compound, symmetry, system, theory, remark, result
Sn2Te3, "C2/m, No. 12", -, rev-vdW-DF2, -, electronic density of states near the Fermi level (within about 0.4 eV) 0.550 states/eV per atom
AlInMg6, "P4/mmm, No. 123", -, DFT (PBEsol), -, electronic density of states near the Fermi level (within about 0.4 eV) 0.415 states/eV per atom
Pt7Cu, Fm-3m, "Bi substituting for Cu, 1 in 4", r2SCAN meta-GGA, -, electronic density of states near the Fermi level (within about 0.4 eV) 1.069 states/eV per atom
GaNZr2, "P63/mmc, No. 194", "point defect Hf_Zr, 1 in 16", DFT (PBEsol), -, electronic density of states near the Fermi level (within about 0.4 eV) 0.351 states/eV per atom
Ge8MoTaW2, "Pm, No. 6", -, AM05, -, electronic density of states near the Fermi level (within about 0.4 eV) 0.312 states/eV per atom
paramelaconite (Cu4O3), -, "point defect Li_Cu (4-fold site), 1 in 16", DFT (PBEsol), doubtful: it relaxed to a cell whose proportions differ from the given one's by over 8%, electronic density of states near the Fermi level (within about 0.4 eV) 0.384 states/eV per atom; spin polarization near EF -0.70 %; total spin moment per cell 1.358 μ_B; maximum atom-resolved spin moment 0.350 μ_B
PtSiZr, "P63mc, No. 186", -, DFT (PBEsol), -, electronic density of states near the Fermi level (within about 0.4 eV) 0.271 states/eV per atom
Bi2GaHfZr5, "Amm2, No. 38", -, DFT (PBEsol), -, electronic density of states near the Fermi level (within about 0.4 eV) 0.470 states/eV per atom; Hill-averaged shear modulus GH 55.82 GPa; polycrystalline Young's modulus (Hill) 143.9 GPa; Γ-point frequency of the computational cell's topmost phonon branch 270.6 cm-1; mixing enthalpy with respect to P-62m Hf6GaBi2 and P-62m Zr6GaBi2 -14.38 meV/atom; Voigt-Reuss-Hill Poisson ratio ν_VRH 0.288